compound, case, method, remark, result
polar orthorhombic (Pca21) ZrO2 with N on 3.12% of the anion sites and compensating vacancies on 1.56% of the O sites, "(111) film at -2% biaxial strain, Zr32O61N2 cell, uniform polarization reversal through the tetragonal structure", r2SCAN, not checked against measurements, "switching barrier 28.5 meV per formula unit; energy of the reversed state relative to the start, with the dopants left in place 16.9 meV per formula unit; spontaneous polarization (half the charge switched along c) 50.0 μC/cm²"
wurtzite Al0.67Sc0.33N with Si on 2.08% of the cation sites and C on 2.08% of the anion sites, "stress-free, one quasi-random Al31Sc16SiCN47 cell, uniform polarization reversal through the layered hexagonal structure", HSE06 on r2SCAN+rVV10 geometries, not checked against measurements, switching barrier 92.3 meV per formula unit
polar orthorhombic (Pca21) HfO2 with Er on 6.25% of the cation sites and compensating vacancies on 1.56% of the O sites, "(111) film at +2% biaxial strain, one quasi-random Hf30Er2O63 cell, lowest unconstrained path found for polarization reversal in 32 formula units", r2SCAN+rVV10, not checked against measurements; the saddle is unconfirmed, switching barrier 28.6 meV per formula unit
polar Pca2₁ ZrO2 containing Ga on 6.25% of cation sites together with compensating O-site vacancies on 1.56% of O sites, "Zr30Ga2O63 SQS (one configuration), (001) film strained biaxially by +2%, collective polarization reversal, anions crossing the cation planes, Pbcm-mediated", r2SCAN+rVV10, not checked against measurements, "switching barrier 149.1 meV per formula unit; energy of the reversed state relative to the start, with the dopants left in place 8.5 meV per formula unit; spontaneous polarization (half the charge switched along c) 74.8 μC/cm²"
polar orthorhombic Hf0.5Zr0.5O2 (space group 29) with a cation-site Sn fraction of 6.25%, "film orientation (001), -2% biaxial strain, single quasi-random Hf15Zr15Sn2O64 supercell, lowest unconstrained path located for switching 32 formula units", PBEsol, not checked against measurements; the path passes a structure below both polar states, switching barrier 29.0 meV per formula unit
polar orthorhombic HfO2 (space group 29) with a cation-site Ti fraction of 12.5%, "(001)-oriented film at -2% epitaxial strain, biaxial, one Hf28Ti4O64 special quasirandom structure, uniform switching in which polar layers become spacers and vice versa", LDA, not checked against measurements, "switching barrier 85.9 meV per formula unit; energy of the reversed state relative to the start, with the dopants left in place 0.5 meV per formula unit; spontaneous polarization (half the charge switched along c) 65.1 μC/cm²"
"polar orthorhombic (Pca21) HfO2 with La on 6.25% of the cation sites and compensating vacancies on 1.56% of the O sites, with the dopants filling adjacent cation planes in turn, normal to the polar phase's b axis", "stress-free, Hf30La2O63 cell, uniform polarization reversal with oxygen crossing the cation planes, through Pbcm", r2SCAN, not checked against measurements, "switching barrier 174.7 meV per formula unit; energy of the reversed state relative to the start, with the dopants left in place -0.1 meV per formula unit; spontaneous polarization (half the charge switched along c) 68.3 μC/cm²"
polar Pca2₁ Hf0.5Zr0.5O2 containing Sr on 3.12% of cation sites together with compensating O-site vacancies on 1.56% of O sites, "film orientation (001), +1% biaxial strain, single quasi-random Zr16Hf15SrO63 supercell, lowest unconstrained path located for switching 32 formula units", LDA, not checked against measurements, switching barrier 35.0 meV per formula unit
polar Pca2₁ HfO2 containing Mg on 6.25% of cation sites together with compensating O-site vacancies on 3.12% of O sites, "(111)-oriented film at -2% epitaxial strain, biaxial, one Hf30Mg2O62 special quasirandom structure, uniform switching in which polar layers become spacers and vice versa", r2SCAN+rVV10, not checked against measurements, "switching barrier 59.5 meV per formula unit; energy of the reversed state relative to the start, with the dopants left in place 49.3 meV per formula unit; spontaneous polarization (half the charge switched along c) 47.9 μC/cm²; spontaneous polarization (normal to the film) 28.6 μC/cm²"
"Sr and Ge co-doped wurtzite GaN (4.17% and 4.17% of cation sites, respectively)", "stress-free, single Ga44Sr2Ge2N48 special quasirandom structure, collective polarization reversal through the hexagonal-BN-like intermediate", HSE06 on r2SCAN+rVV10 geometries, not checked against measurements, switching barrier 482.6 meV per formula unit
polar orthorhombic (Pca21) HfO2 with N on 1.56% of the anion sites and H on 1.56% of the anion sites, "shift-across path via Pbcm (O crosses the cation planes), homogeneous reversal, Hf32O62NH cell, zero stress", r2SCAN+rVV10, not checked against measurements, "switching barrier 161.3 meV per formula unit; energy of the reversed state relative to the start, with the dopants left in place 5.4 meV per formula unit; spontaneous polarization (half the charge switched along c) 67.5 μC/cm²"
Cd-doped wurtzite ZnO with Cd on 25% of cation sites, "(0001) film with ε_xx = ε_yy = -2% in the film plane, one Zn36Cd12O48 SQS supercell, all dipoles reversed together via the layered hexagonal structure", HSE06 on r2SCAN+rVV10 geometries, not checked against measurements, switching barrier 364.6 meV per formula unit